PET-OMat-S (machine-learned potential) gives InGaNSb in P3m1, No. 156 an energy of formation of 0.1 eV/atom.
HSE06@PBE predicts that Ga2AlB3N6 in Amm2, No. 38 (under 3 GPa) has a computed band gap of 3.6 eV.